Computed values

The reaction AsH2C(CH3)3(g) → AsHC(CH3)3* + H* (dissociative adsorption; AsHC(CH3)3 goes to the Ge atom and H to the Sn atom) at neighbouring atoms of two dimers in one row (bare Ge and bare Sn) on unpassivated, adsorbate-free Ge(001) surface, 2×1 (2.56 nm² cell) was studied in RPBE//r2SCAN+rVV10 (remark: not checked against measurements), where its E_ads before reaction (negative = bound) equals -0.22 eV and its energy of the product relative to the separated reactants equals -0.09 eV.
The reaction O-AlMeCl* + H → O-AlCl* + CH4 (ligand's removal by a hydrogen atom; following O-H* + AlMe2Cl → O-AlMeCl* + CH4; the grafted Al is bonded to one O and one OH of the surface) on SiO2(101) (α-cristobalite, 4.9 single silanols/nm²) (1.63 nm² cell) was studied in rev-vdW-DF2//r2SCAN+rVV10 (remark: not checked against measurements), where its adsorption energy E_ads of the reactant (negative = exothermic) equals -0.07 eV, its reaction energy with reactants and products at infinite separation equals -1.06 eV, its net energy change for adsorption plus surface reaction, starting from separated reactants and excluding product desorption equals -1.21 eV and its ΔE_des (gaseous product) equals 0.15 eV.